Calculated properties

Ti3Pd2 (space group P4/mmm), (1 1 0) facet, 8.0 Å thin film | PBEsol | work function: 4.15 eV
monoclinic WO3 (space group P21/c), germanium replacing tungsten (site 2 of 2), 1 of 8 replaced | r2SCAN (remark: doubtful) | substitution energy: 6.90 eV
La2MnRh4Ge3 (space group P-4m2), neutral Mn-on-La antisite, 30-atom cell, from the pure elements | r2SCAN (remark: not the ground state) | defect formation energy: 2.99 eV
Ge3S2I2 (space group C2/m), atomically thin sheet, layer count 2 | GAM | electron affinity: 3.72 eV
Rh2Zn (space group I4/mmm) | PBEsol | energy of formation: -0.18 eV/atom
Fe8Sn (space group I4/mmm) | r2SCAN (remark: doubtful: it relaxed to a cell whose proportions differ from the given one's by over 8%) | energy of formation: 0.12 eV/atom
Al6P2As3Sb (space group Pmm2), neutral F interstitial, 24-atom cell, from the pure elements | r2SCAN | defect formation energy: -2.89 eV
Ga3Al2As3Sb2 (space group Cm), (0 1 0) facet, 8.3 Å thin film | r2SCAN+rVV10 | surface energy: 0.78 J/m2
Cs2NaVF6 (space group R-3m), neutral fluorine vacancy defect (site 1 of 2), calculated in a cell of 40 atoms | r2SCAN | net spin moment of the cell: 9 μB | largest spin moment on one atom: 2.123 μB
MgZn5S2Se4 (space group Cm) | PBEsol | hole mass (harmonic mean over directions): 0.330 m_e
CuAlSeS (space group Cc) | PET-OMat-S (machine-learned potential) | bulk modulus: 73 GPa
LuScO3 (space group Pnma), (1 0 0) facet, 11.3 Å thin film | HSE06 | electron affinity: 2.19 eV